| Compound | System | Method | Remark | Fermi level position above the Al0.25Ga0.75N VBM where the stable charge state changes between +1 and 0 [eV] | Conduction band minimum of Al0.25Ga0.75N minus the (+1/0) charge transition level [eV] | (+1/0) charge transition level above the VBM of amorphous Si3N4 [eV] | Thermodynamic transition level (+1/0), energy below the conduction band minimum of amorphous Si3N4 [eV] | Fermi level position above the Al0.25Ga0.75N VBM where the stable charge state changes between 0 and -1 [eV] | Conduction band minimum of Al0.25Ga0.75N minus the (0/-1) charge transition level [eV] |
|---|---|---|---|---|---|---|---|---|---|
| N vacancy near the interface of Si3N4 on polar Al0.25Ga0.75N surfaces | in Al0.25Ga0.75N, 5.9 Å from interface 2 (Al0.25Ga0.75N (000-1), N face, against Si3N4), 2 Al + 2 Ga neighbours | HSE | one site in one model; this method missed its lab check | 3.38 | 0.34 | 2.99 | 1.46 | 3.58 | 0.14 |